crystal	space group	system	functional	remark	result
barium scandium titanium oxide Ba₃ScTi₂O₉	P3̄m1, trigonal	neutral O-site vacancy (VO) (next to 1 Sc and 1 Ti), supercell of 30 atoms	PBEsol	doubtful	total spin magnetic moment of the cell 0.000 Bohr magnetons
Fe-Ga compound FeGa₃	P4₂/mnm, tetragonal	Mn replacing Ga (MnGa) (3-fold site), 1/24 substitution	r2SCAN	doubtful	total spin magnetic moment of the cell 6 Bohr magnetons; largest atomic spin magnetic moment 4.008 Bohr magnetons